DFT results

We ran r2SCAN+U on K2VH2F8 (P2_1/c, No. 14) and found that its distance to the next valence band of its spin is 0.00 eV and its distance to the valence top of the other spin is 2.59 eV. When BaCrO3 (C222_1, No. 20) is calculated with r2SCAN+U, the distance to the next valence band of its spin is 0.00 eV. When TiWO4 (Cmmm, No. 65) is calculated with r2SCAN+U, the distance to the next valence band of its spin is 0.00 eV. When SrPtGeO6 (P-31c) is calculated with r2SCAN meta-GGA, the distance to the next valence band of its spin is 0.27 eV. We ran r2SCAN meta-GGA on GdCoH3 (Cmcm, No. 63) and found that its distance to the next valence band of its spin is 0.50 eV. We ran r2SCAN meta-GGA on Ba3Sc2AmO9 (P-3m1) and found that its distance to the next valence band of its spin is 0.12 eV. When NiPuF6 (R-3, No. 148) is calculated with r2SCAN+U, the distance to the next valence band of its spin is 0.19 eV and the distance to the valence top of the other spin is 1.21 eV. We ran r2SCAN meta-GGA on Li2CoCrS4 (C2/m, No. 12) and found that its distance to the next valence band of its spin is 0.01 eV.